Simulation summary

Ti2Mn4Al3 [P-3m1]
functional: r2SCAN with spin-orbit coupling in second variation
orbital contribution μ_L to the moment of the most magnetic atom in r²SCAN: 0.007 Bohr magnetons

TlCr3O8 [C2/m]
functional: r2SCAN+U
net spin moment: 0.00 Bohr magnetons per atom